First-principles data

YZrCu2Sn2 (P-6m2); PET-MAD-S 1.6 (machine-learned potential); formation energy: -0.5 eV/atom
Be$_{4}$CdTe$_{5}$ (I$\bar{4}$m2); GGA-PBEsol; hole mass (harmonic mean over directions): 0.312 m_e; shear modulus (Hill average): 31.32 GPa; Young's modulus (Hill average): 79.17 GPa; elastic constant C11: 102.7 GPa; elastic constant C12: 21.52 GPa
SbGaF6 (R-3); r2SCAN meta-GGA; volume: 14 Å³/atom
Li2GeSe3 (Imm2), +2% biaxial strain in the (001) plane, other dimensions held; HSE06 hybrid DFT (remark: without LO-TO splitting); highest zone-center phonon: 338 cm-1
Hg6SSe4Te (P3m1); GGA-PBEsol; bulk modulus: 50 GPa
CdSc$_{2}$Se$_{4}$ (P$\bar{4}$2m), constrained to the CdGa$_{2}$Se$_{4}$ lattice; GGA-PBEsol (remark: without LO-TO splitting); highest zone-center phonon: 322 cm-1
In$_{6}$AsSb$_{5}$ (P3m1); GGA-PBEsol (remark: without LO-TO splitting); highest zone-center phonon: 203 cm-1
CaSnSe2 (P4/mmm); PET-OMAD-S (machine-learned potential) (remark: doubtful: the cell and its end members may not have kept one structure); energy of mixing from SnSe and CaSe in the Fm-3m structure: 0.506 meV/atom